{"formula": "Ca2Ir3ZnAl4", "sg": "P-4m2", "xc": "r2SCAN", "interband ε2 (3 eV)": 11, "interband ε2 (5 eV)": 4.5}
{"formula": "tellurium (Te)", "sg": "#221", "xc": "r2SCAN+rVV10", "interband ε2 (0.5 eV)": 67, "interband ε2 (0.75 eV)": 17, "interband ε2 (1 eV)": 5.9, "interband ε2 (1.25 eV)": 2.9, "interband ε2 (1.5 eV)": 1.6, "interband ε2 (2 eV)": 0.68}
{"formula": "CrPdPt2", "sg": "P4/mmm", "xc": "r2SCAN", "interband ε2 (0.5 eV)": 141, "interband ε2 (0.75 eV)": 63, "interband ε2 (1 eV)": 38, "interband ε2 (1.25 eV)": 31, "interband ε2 (1.5 eV)": 23, "interband ε2 (2 eV)": 17}
{"formula": "SrCu9Si2", "sg": "#141", "xc": "r2SCAN", "interband ε2 (3 eV)": 10, "interband ε2 (5 eV)": 5.8}
{"formula": "Sr2MgAu", "sg": "#38", "xc": "r2SCAN", "interband ε2 (0.5 eV)": 78, "interband ε2 (0.75 eV)": 53, "interband ε2 (1 eV)": 34, "interband ε2 (1.25 eV)": 20, "interband ε2 (1.5 eV)": 11, "interband ε2 (2 eV)": 5.9}
{"formula": "Rh2Sb", "sg": "Fm-3m", "xc": "r2SCAN", "interband ε2 (3 eV)": 12, "interband ε2 (5 eV)": 6.3}
{"formula": "Ti2VB4", "sg": "#71", "xc": "r2SCAN", "interband ε2 (0.5 eV)": 40, "interband ε2 (0.75 eV)": 39, "interband ε2 (1 eV)": 36, "interband ε2 (1.25 eV)": 31, "interband ε2 (1.5 eV)": 25, "interband ε2 (2 eV)": 19}
{"formula": "LaSnGe2", "sg": "#123", "xc": "r2SCAN", "interband ε2 (0.5 eV)": 134, "interband ε2 (0.75 eV)": 68, "interband ε2 (1 eV)": 35, "interband ε2 (1.25 eV)": 28, "interband ε2 (1.5 eV)": 26, "interband ε2 (2 eV)": 20}
{"formula": "Ta5Ga", "sg": "#65", "xc": "r2SCAN", "interband ε2 (3 eV)": 16, "interband ε2 (5 eV)": 15}
{"formula": "Sc5MgAl6", "sg": "Immm", "xc": "r2SCAN", "interband ε2 (3 eV)": 15, "interband ε2 (5 eV)": 8.3}
{"formula": "La3Pd4Ag2", "sg": "#12", "xc": "r2SCAN", "interband ε2 (0.5 eV)": 75, "interband ε2 (0.75 eV)": 53, "interband ε2 (1 eV)": 32, "interband ε2 (1.25 eV)": 21, "interband ε2 (1.5 eV)": 17, "interband ε2 (2 eV)": 13}
{"formula": "TlAgO2", "sg": "#166", "xc": "r2SCAN", "interband ε2 (0.5 eV)": 0.28, "interband ε2 (0.75 eV)": 0.45, "interband ε2 (1 eV)": 0.46, "interband ε2 (1.25 eV)": 0.37, "interband ε2 (1.5 eV)": 0.33, "interband ε2 (2 eV)": 0.99}